melt-quenched amorphous InGaZnO$_4$ (quench rate 3 K/ps), O atom (bonded to 2 In and 1 Ga; 3.90 Å from the defect) at an O vacancy (charge 0; the missing O was bonded to 2 Ga and 1 Zn; nearest metals Zn at 1.4 Å, Ga at 1.6 Å, Ga at 2.6 Å, Ga at 3.2 Å and Zn at 3.5 Å)
functional: LAK on r2SCAN geometries
remark: such values missed their lab check; a learned potential made the glass
¹⁷O quadrupolar coupling constant C_Q: 5.39 MHz